First-principles data

Compound; Symmetry; System; Theory; Remark; Substitution energy [eV]
Ti3PtSi4; Pm; Sc substituting for Ti (site 3 of 3), 1 in 12; DFT-LDA; doubtful: it includes the strain energy of another functional's geometry; -0.1
Cu3Al; P4/mmm; Cd substituting for Al, 1 in 8; PET-OMat-S (machine-learned potential); -; 1.1
Pd6Au3In2Bi; Fmmm; Cd substituting for Au (next to 4 Bi and 8 Pd), 1 in 6; SevenNet-l3i5 (machine-learned potential); -; -0.1
Ga3AlO6; Cm; Si substituting for Ga (site 3 of 3), 1 in 9; PET-OMat-S (machine-learned potential); -; -1.3
Cu2Sb; P4/nmm; Bi substituting for Sb, 1 in 8; GGA-PBE; -; 0.3
Sn2HfGeN4; #8; Al-for-Ge substitution (Al_Ge), 1 of 4 replaced; BLYP; doubtful: it includes the strain energy of another functional's geometry; -2.4
Hf3TiC2N2; P4mm; S substituting for N (next to 2 Hf and 4 Ti), 1 in 8; GGA-PBE; doubtful; 1.0
Cd5ZnSe6; #146; Bi-for-Cd substitution (Bi_Cd) (site 2 of 3), 1 of 10 replaced; GGA-PBEsol; -; 1.9
tungsten mononitride (WN); #186; C-for-N substitution (C_N), 1 of 18 replaced; GGA-PBEsol; -; 1.7
ScZnAlO4; #160; In-for-Sc substitution (In_Sc), 1 of 4 replaced; SevenNet-0 (machine-learned potential); -; 5.1
MgInAlO4; #160; Fe-for-Mg substitution (Fe_Mg), 1 of 4 replaced; GGA-PBE; doubtful; 4.0
Ge2Si; #156; Al-for-Si substitution (Al_Si) (site 1 of 2), +4.5% biaxial strain in the (0001) plane (cubic {111}), 1 in 8 substituted; DFT-LDA; doubtful: it includes the strain energy of another functional's geometry; 0.2
MoRu2Al; #225; Re-for-Mo substitution (Re_Mo), 1 of 8 replaced; PET-OMat-S (machine-learned potential); -; 0.9
AlBN2; #26; Si-for-B substitution (Si_B), 1 of 16 replaced; r²SCAN; -; 1.6
ZrTi2N3; #12; Nb-for-Zr substitution (Nb_Zr), 1 of 5 replaced; GGA-PBE; -; 1.1
LiO4Br; -; Cl substituting for Br in a sheet, 1 in 4; PET-OMat-S (machine-learned potential); -; -1.6